Calculated properties

PdFeSi4 in R-3m by PBEsol -> minimum optical phonon frequency ω_min at the Γ point (imaginary modes negative) 111.4 1/cm
AlGa4Sb5 in Imm2 by PBE -> minimum optical phonon frequency ω_min at the Γ point (imaginary modes negative) 46.62 1/cm
Al5Cd in P2/m by PET-OMAD-S (machine-learned potential) -> minimum optical phonon frequency ω_min at the Γ point (imaginary modes negative) 77.92 1/cm
PtPd3Ni2Si3 in Amm2 by PBEsol -> minimum optical phonon frequency ω_min at the Γ point (imaginary modes negative) 82.90 1/cm
NbTaC2 in P-6m2 by PBE -> minimum optical phonon frequency ω_min at the Γ point (imaginary modes negative) 109.1 1/cm
Hf5CN4 in I4/m by MACE-MPA-0 (machine-learned potential) -> minimum optical phonon frequency ω_min at the Γ point (imaginary modes negative) 110.5 1/cm
TiMoAl4 in C2/m by EAM (force field) (remark: doubtful: it relaxed to a cell whose proportions differ from the given one's by over 8%) -> minimum optical phonon frequency ω_min at the Γ point (imaginary modes negative) 48.33 1/cm
Mo3W2Ta in Cmm2 by EAM (force field) -> minimum optical phonon frequency ω_min at the Γ point (imaginary modes negative) 65.50 1/cm
ScYN2 in C2/m by MACE-MPA-0 (machine-learned potential) -> minimum optical phonon frequency ω_min at the Γ point (imaginary modes negative) 157.4 1/cm
GaIn4As4Sb in R3m by PBEsol -> minimum optical phonon frequency ω_min at the Γ point (imaginary modes negative) 29.14 1/cm
NbTa2Ge4Si2 in C222 by PBEsol -> minimum optical phonon frequency ω_min at the Γ point (imaginary modes negative) 93.91 1/cm
Ag2CuAl2 in C2/m by PBE -> minimum optical phonon frequency ω_min at the Γ point (imaginary modes negative) 94.03 1/cm
Sn2Al2FeMn in P-4m2 by PET-OMat-S (machine-learned potential) -> minimum optical phonon frequency ω_min at the Γ point (imaginary modes negative) 91.11 1/cm
IrWO4 in Cmmm by PET-OMAD-S (machine-learned potential) -> minimum optical phonon frequency ω_min at the Γ point (imaginary modes negative) 105.7 1/cm
Nb2ZrCN2 in Immm by MACE-MPA-0 (machine-learned potential) -> minimum optical phonon frequency ω_min at the Γ point (imaginary modes negative) 100.8 1/cm
Hg2ZnS2Se in P3m1 by Stillinger-Weber (force field) -> minimum optical phonon frequency ω_min at the Γ point (imaginary modes negative) 45.70 1/cm
FeZrRbAs2 in I-4m2 by MACE-MPA-0 (machine-learned potential) (remark: doubtful: it relaxed to a cell whose proportions differ from the given one's by over 8%) -> minimum optical phonon frequency ω_min at the Γ point (imaginary modes negative) 55.74 1/cm
Ru2GeSi in P21 by PET-MAD-S 1.6+D3(BJ) (machine-learned potential) -> minimum optical phonon frequency ω_min at the Γ point (imaginary modes negative) 117.3 1/cm
SnPb2S2Te in P3m1 by PET-MAD-S 1.6 (machine-learned potential) -> minimum optical phonon frequency ω_min at the Γ point (imaginary modes negative) 29.20 1/cm
NbScN2Br2 in Pmm2 by MACE-MPA-0+D3(BJ) (machine-learned potential) -> minimum optical phonon frequency ω_min at the Γ point (imaginary modes negative) -181.0 1/cm
HfGeO4 in Cmmm by PBE -> minimum optical phonon frequency ω_min at the Γ point (imaginary modes negative) 135.4 1/cm
GaInSb2 in P3m1 by PBE -> minimum optical phonon frequency ω_min at the Γ point (imaginary modes negative) 32.80 1/cm
ZnAg4MgLi2 in R-3m by PET-OMAD-S (machine-learned potential) -> minimum optical phonon frequency ω_min at the Γ point (imaginary modes negative) 55.95 1/cm
SnSi2Ge3 in P3m1 by PET-OMat-S (machine-learned potential) -> minimum optical phonon frequency ω_min at the Γ point (imaginary modes negative) 47.40 1/cm